Calculated properties

1. B33 HfPt (space group Cmcm): anisotropic Eliashberg theory in r²SCAN superconducting temperature by anisotropic Eliashberg theory in r2SCAN 0.0 K
2. CsCl-type HgMg: r²SCAN+rVV10, for the best-conducting or the mean polarisation energy of the lowest plasmon for the best-conducting or the mean polarisation 9.14 eV
3. PbFCl-type CaBrF (space group P4/nmm, tetragonal): r²SCAN+rVV10 volume 20 Å³/atom
4. Al2MgC2 (space group P63/mmc, hexagonal): r2SCAN meta-GGA formation energy -0.1 eV/atom